alpha-CsPbI3 (space group Pm-3m) by DFT-r2SCAN → Poisson's ratio (Hill average) 0.297, longitudinal speed of sound in a polycrystal 2.418 km/s, transverse speed of sound in a polycrystal 1.298 km/s, elastic Debye temperature 116.3 K
Mn6AlBSb (space group P-6) by DFT-PBE → net magnetic moment 1.14 μB/atom
InAlPAs (space group No. 160), (0001)-plane biaxial strain: -1.5%, cell clamped out of plane by DFT-r2SCAN → mean electron effective mass 0.33 m_e
HgZnAl6 (space group No. 123), -2.4% isotropic strain within the (110) plane by PET-OMat-S (machine-learned potential) → energy relative to the unstrained cell 2.672 meV/atom, mean in-plane stress, positive in tension -1.106 GPa
GeSi11 (space group No. 5), strained +1.5% in shear between [100] and [010] by DFT-r2SCAN → mean distance to the nearest neighbour 2.352 Å, shortest distance from Ge to its first shell of neighbours 2.389 Å, longest distance from Ge to its first shell of neighbours 2.404 Å
PtNi3GeSi3 (space group No. 6) by MACE-MPA-0 (machine-learned potential) → shear modulus (Hill average) 68.38 GPa, Young's modulus (Hill average) 179.3 GPa
LiZn4PBi2 (space group No. 123) by PET-OMat-S (machine-learned potential) → formation energy 0.03 eV/atom
ZnIn2TiN4 (space group No. 187) by DFT (LDA) (remark: doubtful: it includes the strain energy of another functional's geometry) → formation energy -0.53 eV/atom